the aqueous equilibrium [Si(C2HO4)(OH)3(H2O)] ⇌ [Si(C2O4)(OH)3]⁻ + H2O + H⁺, ligand, in any protonation state: oxalate; DLPNO-CCSD(T)/CBS//B3LYP-D4 plus ωB97M-V/SMD solvation with no outer waters and a literature proton hydration energy (remark: the same calculation in ωB97M-V/SMD missed its lab check; the method's mean absolute error on like measurements is 4.4 log units); pKa at 25 °C -6.4
the aqueous equilibrium [MoCl(H2O)5]²⁺ ⇌ [MoCl(OH)(H2O)4]⁺ + H⁺; PBE0-D3(BJ)/SMD//B3LYP-D4 with no outer waters and a literature proton hydration energy (remark: the same calculation in ωB97M-V/SMD missed its lab check; the method's mean absolute error on like measurements is 4.1 log units); pKa at 25 °C 1.4
formation of [SeO<sub>3</sub>]²⁻(aq) and H⁺(aq) from [SeO<sub>2</sub>(OH)]⁻(aq); PBE0-D3(BJ)/SMD//B3LYP-D4 with 12 explicit outer waters (remark: the same calculation in ωB97M-V/SMD missed its lab check; the method's mean absolute error on like measurements is 2.2 log units); pKa at 25 °C 7.5
the aqueous equilibrium [Bi(H2O2)(OH)(H2O)4]²⁺ ⇌ [Bi(HO2)(OH)(H2O)3]⁺ + H2O + H⁺, ligand, in any protonation state: peroxide; DLPNO-CCSD(T)/CBS//B3LYP-D4 plus ωB97M-V/SMD solvation with no outer waters and a literature proton hydration energy (remark: the same calculation in ωB97M-V/SMD missed its lab check; the method's mean absolute error on like measurements is 4.4 log units); pKa at 25 °C -3.6